{"compound": "As2 Ga1 In5 N4", "space_group": "P1", "system": "Ge replacing As (next to 1 Ga and 3 In), on 1 of 4 sublattice sites", "method": "PET-OMAD-S (machine-learned potential)", "energy of substitution [eV]": 0.89}
{"compound": "MgCu2Se2", "space_group": "R-3m", "system": "(11-20) surface, 7.8 Å film", "method": "PBEsol+D3", "calculated electronic band gap [eV]": 0.88}
{"compound": "In2 Mg9 Sn1", "space_group": "P4/mmm", "system": "Cd replacing Mg (site 1 of 4), on 1 of 36 sublattice sites", "method": "r²SCAN+D3(BJ)", "energy of substitution [eV]": 0.20}
{"compound": "Ag2 Au3 In3", "space_group": "P6₃/mcm", "method": "LDA", "N(E) within ~0.4 eV of E_F [states/eV per atom]": 0.285}